formula; system; method; remark; segregation energy relative to a substitutional site in bulk Mo (negative = favorable segregation) [eV]
Ag segregated at the Σ9 (221)[11̄0] symmetric tilt grain boundary in bcc Mo; substituting for Mo 2.3 Å from the boundary plane, one solute atom per 0.89 nm²; DFT-r2SCAN; this method missed its lab check; -0.86